Relaxed structures from a DFT study of the reaction Ru(PhEt)(chd)* → Ru(PhEt)* + chd* on Ru(10-15) precovered with 5.9 O per nm²

They can include metastable forms and reference structures, such as a clean host or a free molecule. Learned potentials proposed many of the starting structures, and made any amorphous part.

A slab (O10Ru100), relaxed in rev-vdW-DF2 with the first 50 atoms held:
110
Lattice="14.2115 0 0 -6.4626 11.9131 0 0 0 25" pbc="T T F"
Ru 7.378 0.919 6
Ru 6.086 3.301 6
Ru 4.793 5.684 6
Ru 3.501 8.067 6
Ru 2.208 10.449 6
Ru 0.273 0.148 6.134
Ru -1.02 2.53 6.134
Ru -2.312 4.913 6.134
Ru -3.605 7.296 6.134
Ru -4.897 9.678 6.134
Ru 4.793 1.058 6.803
Ru 3.501 3.441 6.803
Ru 2.208 5.824 6.803
Ru 0.916 8.206 6.803
Ru -0.377 10.589 6.803
Ru 11.899 0.287 6.937
Ru 10.607 2.67 6.937
Ru 9.314 5.053 6.937
Ru 8.022 7.435 6.937
Ru 6.729 9.818 6.937
Ru 2.208 1.198 7.607
Ru 0.916 3.581 7.607
Ru -0.377 5.963 7.607
Ru -1.669 8.346 7.607
Ru -2.962 10.729 7.607
Ru 9.314 0.427 7.741
Ru 8.022 2.81 7.741
Ru 6.729 5.192 7.741
Ru 5.437 7.575 7.741
Ru 4.144 9.957 7.741
Ru -0.377 1.338 8.411
Ru -1.669 3.72 8.411
Ru -2.962 6.103 8.411
Ru -4.254 8.485 8.411
Ru -5.547 10.868 8.411
Ru 6.729 0.567 8.544
Ru 5.437 2.949 8.544
Ru 4.144 5.332 8.544
Ru 2.852 7.714 8.544
Ru 1.559 10.097 8.544
Ru 11.25 1.477 9.214
Ru 9.957 3.86 9.214
Ru 8.665 6.242 9.214
Ru 7.372 8.625 9.214
Ru 6.08 11.008 9.214
Ru 4.144 0.706 9.348
Ru 2.852 3.089 9.348
Ru 1.559 5.471 9.348
Ru 0.267 7.854 9.348
Ru -1.026 10.237 9.348
Ru 8.67 1.62 9.993
Ru 7.377 3.998 9.999
Ru 6.087 6.38 10.018
Ru 4.8 8.768 10.008
Ru 3.506 11.155 10.019
Ru 1.546 0.833 10.094
Ru 0.261 3.243 10.128
Ru -2.323 7.987 10.111
Ru -1.016 5.619 10.172
Ru -3.612 10.395 10.15
Ru 6.087 1.748 10.806
Ru 4.773 4.124 10.823
Ru 3.486 6.508 10.792
Ru 2.179 8.896 10.809
Ru 0.885 11.299 10.799
Ru 11.887 3.357 10.894
Ru 10.576 5.738 10.929
Ru 9.29 8.131 10.914
Ru 7.985 10.495 10.921
Ru 13.166 0.995 10.952
Ru 2.18 4.299 11.636
Ru 0.902 6.625 11.647
Ru -0.362 9.065 11.641
Ru 10.601 1.177 11.71
Ru 3.519 1.904 11.652
Ru 9.307 3.497 11.735
Ru 7.974 5.875 11.739
Ru 6.725 8.23 11.721
Ru -1.644 11.441 11.663
Ru 5.396 10.623 11.83
Ru 0.893 2.031 12.327
Ru -0.334 4.388 12.39
Ru -1.711 6.779 12.43
Ru -3.094 9.238 12.396
Ru -4.344 11.454 12.43
Ru 8.011 1.25 12.476
Ru 6.728 3.671 12.457
Ru 5.415 6.028 12.461
Ru 4.131 8.468 12.489
Ru 2.898 10.765 12.492
Ru 11.233 4.509 13.133
Ru 9.825 6.956 13.132
Ru 8.683 9.314 13.079
Ru 7.332 11.714 13.181
O 2.448 1.295 13.289
Ru 5.589 1.402 13.297
Ru 12.568 2.067 13.259
O -1.459 8.576 13.256
Ru 0.363 11.035 13.309
Ru 4.225 3.883 13.371
Ru 2.919 6.226 13.368
Ru 1.635 8.522 13.366
O 4.482 10.151 13.597
O -1.31 3.842 14.04
O -2.828 6.274 14.073
O 12.864 0.694 14.552
O 4.865 2.462 14.597
O 0.751 9.817 14.603
O 3.552 5.001 14.721
O 2.132 7.329 14.735
